Computed values

crystal; symmetry; case; experimental value; functional; result
BaLaTi2O6; Fm-3m; -; -; SevenNet-0 (machine-learned potential); volume 13 Å³/atom
normal spinel MgIn2O4; -; -; a = 8.83 Å (H1_1 (spinel type), diffraction); PBEsol; "lattice constant a 8.953 Å; density 5.885 g/cm³; mean distance to the nearest neighbour 2.074 Å; shortest distance from In to its first shell of neighbours 2.187 Å; longest distance from In to its first shell of neighbours 2.187 Å"
Cd2STe; Cm; +3% biaxial strain in the (010) plane; -; Stillinger-Weber (force field); "energy relative to the unstrained cell 15.18 meV/atom; mean in-plane stress, positive in tension 2.711 GPa"
In2Ga8As5Sb5; Cm; -2% biaxial strain in the (001) plane; -; PET-OMat-S (machine-learned potential); "energy relative to the unstrained cell 6.953 meV/atom; mean in-plane stress, positive in tension -2.028 GPa"